At the r2SCAN level, Cr6PdRh (space group Pm-3) (remark: doubtful) shows a mixing enthalpy with respect to Pm-3n Cr3Rh and Pm-3n Cr3Pd of -6.599 meV atom⁻¹.